crystal & symmetry & system & theory & remark & result \\
\hline
HCO on Rh(111) with 1.3 hfac nm⁻² preadsorbed & - & 1.57 nm² cell, hfac: hexafluoroacetylacetonate & rev-vdW-DF2 & - & shortest C–Rh bond length between adsorbate and surface 2.07 angstrom; shortest O–Rh bond length between adsorbate and surface 2.07 angstrom; C–H bond length in the adsorbate 1.11 angstrom; C–O bond length in the adsorbate 1.29 angstrom \\
Ta (elemental tantalum) & P4$_2$/mnm & interstitial chromium diffusion & r2SCAN & not checked against measurements; activation energies built on it missed their lab check & migration energy along [001] 1.26 eV; activation energy for migration in three dimensions 1.43 eV \\
uncovered (0001) face of ruthenium & - & band of the antisymmetric N-C stretch of CH3 bonded to N (mixed with the rock of CH3 bonded to N; one mode per cell) at the reacting site after the step SiMe3* → SiMe2* + Me* (earlier: SiMe3(NMe2) dissociates at its bond to NMe2), supercell cross-section 1.0 nm² & PBEsol & the product may have lower forms & ⟨d⟩ of the stretching bonds 1.456 angstrom \\
reaction 2 Ru(Me-amd)2(CO)2(g) + 4 SiHCl3(g) → Ru2Si3(s) + SiCl4(g) + 4 CH3NCCH2(g) + 4 HCN(g) + 4 CO(g) + 4 H2(g) + 8 HCl(g) & - & Me-amd: N,N'-dimethylacetamidinate & rev-vdW-DF2 & this method missed its lab check, putting depositions too far uphill & Gibbs reaction energy at 400 °C, all gases at 1 bar each 0.32 eV \\
Nb$_2$N (niobium subnitride) & P$\bar{3}$1m & interstitial gold atom & PBEsol on r2SCAN geometries & not checked against measurements; a lower, disordered structure isn't counted & E$_{sol}$(Au) vs. bulk Au 6.65 eV \\
Cl-terminated Si(100)-(2×1) (one Cl per dimer atom) & - & surface Cl atom (bonded to Si, and to Al of the adsorbate; 0.2 Å below the adsorbate-free surface's top heavy atom) beside reacted AlHMe2 (split into CH4AlCl (with Cl from the slab, on Cl) and CH3 (on Si)), adsorbate coverage of 0.85 per nm² & PBEsol ΔSCF on r2SCAN+rVV10 geometries & its lab check passed, but had no case like this; other products may be lower & Cl 2p3/2 binding energy (referenced to the vacuum level of the adsorbate-free surface, calibrated to one measured line) 205.04 eV \\
uncovered (111) face of aluminum & - & surface Al atom (bonded to 2 Al, and to 2 C and 2 Co of the adsorbate; 1.8 Å above the adsorbate-free surface's top heavy atom) beside reacted dicobalt hexacarbonyl tert-butylacetylene (rearranged), adsorbate coverage of 0.91 per nm² & r2SCAN on r2SCAN+rVV10 geometries & other products may be lower & atoms-in-molecules (AIM) charge on Al in the ground state 0.90 e; QTAIM charge of Al in the presence of the core hole, including the hole's charge 0.18 e \\
product complex of the gas-phase ligand exchange NiH(tmeda)Cl + AlH3 → NiH2(tmeda) + AlH2Cl & - & triplet; tmeda: tetramethylethylenediamine & PW6B95-D3(BJ)//ωB97X-D3(BJ) (ωB97X-V for some structures) & not checked against measurements; a ground state's spin is unsure & enthalpy relative to the separated reactants at 298 K -160.3 kJ mol⁻¹ \\
amorphous InGaZnO_x (In/Ga/Zn molar ratio 5/1/6) & - & In atom (bonded to 4 O and 1 H; to 5 O without the defect; 1.83 Å from the defect) at an O vacancy holding one H (charge -1; as H on metal; the missing O was bonded to 2 In and 2 Zn; nearest metals Zn at 1.8 Å, In at 1.9 Å, In at 1.9 Å, Zn at 2.5 Å and Zn at 3.1 Å) & LAK on r2SCAN geometries & such values missed their lab check, which had only other elements; a learned potential made the glass; the structure isn't a minimum in HSE06; metals trap two of the electrons, and in HSE06 such forms are almost never as stable as charge +1 & ¹¹⁵In quadrupolar coupling constant C_Q -253 MHz \\
saturated AlN(10$\bar{1}$0) with one Al–NH$_2$ bond per topmost Al and one N–H bond per topmost N & - & band of the symmetric Hf-N stretch of NH2 bonded to Hf (one mode per cell) at the reacting site before the step N-H* + N-Hf(NH2)3* → (N)2Hf(NH2)2* + NH3 (earlier: HfCl4 binds at N-H and loses Cl as HCl, then NH3 replaces the grafted group's Cl with NH2, releasing HCl (three times)), supercell cross-section 0.9 nm² & r2SCAN+rVV10 & not checked against measurements & IR band intensity per simulation cell (electric field along the surface normal) 68 km/mol \\
4 layers of GaS stacked AbbA BccB CbbC BccB (anion sites in capitals) & - & bottom-up stacking notation, uppercase anions & optB86b-vdW & not checked against measurements & unit-cell parameter frozen at the single-layer value 3.592 angstrom; potential step (top vacuum minus bottom vacuum) -16.2 mV; 2D polarization P$_z$ (+z upward, normal to the layers) -0.143 pC/m \\
the reaction SiCl2I2* → SiClI2* + Cl* on Si-terminated HfSi(210) (axes b < c < a) & - & - & harmonic transition-state theory on RPBE//rev-vdW-DF2 & a pose with a barely broken bond is lower; it probably has a faster way to split & log10 of the forward rate constant in s⁻¹ at 200 °C 11.0; log10 of the forward rate constant in s⁻¹ at 300 °C 11.3; log10 of the forward rate constant in s⁻¹ at 400 °C 11.6 \\